Simulation summary

NiRhIr (space group C2/m, #12); DFT-HSE06; calculated band gap 0.0 eV
SrFe5P3 (space group Cmcm, #63); DFT-r2SCAN; maximum spin moment within an atomic sphere 2.64 Bohr magnetons; total energy of the lowest non-AM ordering minus that of the lowest AM ordering -20 meV per magnetic atom
La8Mg2In (space group C2/m, #12); DFT-r2SCAN; electric field gradient Vzz at Mg 0.28 ×10²¹ V/m²; electric field gradient asymmetry η at the magnesium nucleus 0.17; unsigned quadrupole coupling constant (QCC) of Mg 1.35 MHz; max. NQR freq. (Mg) 0.404 MHz; electric field gradient Vzz at In -2.54 ×10²¹ V/m²; electric field gradient asymmetry η at the indium nucleus 0.89
CaY3 (space group P-6m2, #187); DFT-r2SCAN; μ_Ca -0.13 Bohr magnetons
KTlBaCl6 (space group P-31c, #163); r2SCAN+rVV10; average Bader charge of K 0.87 e; average Bader charge of Tl 1.41 e; average Bader charge of Ba 1.64 e; average Bader charge of Cl -0.65 e
In3Te (space group Imma, #74); DFT-HSE06; bandgap calculated with spin–orbit coupling (SOC) 0.00 eV
kesterite copper cobalt tin selenide; DFT-r2SCAN; electric field gradient Vzz at Co -0.84 ×10²¹ V/m²; electric field gradient asymmetry η at the cobalt nucleus 0.07; unsigned quadrupole coupling constant (QCC) of Co 8.57 MHz; max. NQR freq. (Co) 1.84 MHz; electric field gradient Vzz at Sn -0.60 ×10²¹ V/m²; electric field gradient asymmetry η at the tin nucleus 0.10
SrYS2 (space group P4/mmm, #123); DFT-r2SCAN; Sr 4d PDOS at EF (states/eV/Sr atom) 0.24; Y 4d PDOS at EF (states/eV/Y atom) 0.76; S 3p PDOS at EF (states/eV/S atom) 0.050
Cs3Ca2PuCl9 (space group P-3m1); r2SCAN+U; distance to the convex hull 4 meV per atom; theoretical density 3.48 g cm⁻³
W2NiB2 (space group P4/mbm); DFT-r2SCAN; reflectance at a wavelength of 450 nm 50 %; reflectance at a wavelength of 550 nm 53 %; reflectance at a wavelength of 633 nm 58 %; reflectance at a wavelength of 650 nm 58 %
K2LiNp2S6 (space group C2/m, #12); r2SCAN+rVV10; electron effective mass along the b axis 1.8 m0; electron effective mass along the a axis 5.8 m0
K3GaSe3 (space group C2/m, #12); r2SCAN+rVV10; me* 0.31 m0
La3CuSe6 (space group P21/m, #11); r2SCAN+rVV10; energy offset between the first and second valence bands 0.04 eV
Ca3NiSb3 (space group C2/m, #12); r2SCAN+rVV10; 3d-projected electron count per Ni site in the occupied bands 9.0; centroid of the occupied Ni 3d PDOS (EF = 0) -1.66 eV; 5s-projected electron count per Sb site in the occupied bands 1.8; centroid of the occupied Sb 5s PDOS (EF = 0) -9.46 eV; 5p-projected electron count per Sb site in the occupied bands 4.3; centroid of the occupied Sb 5p PDOS (EF = 0) -2.67 eV
Gd3CuGeS7 (space group P63); DFT-HSE06; calculated direct band gap 2.88 eV
Ca2Pd4AgSn3 (space group P-4m2, #115); DFT-r2SCAN; Im ε_inter at ħω = 3 eV 6.3; Im ε_inter at ħω = 5 eV 5.3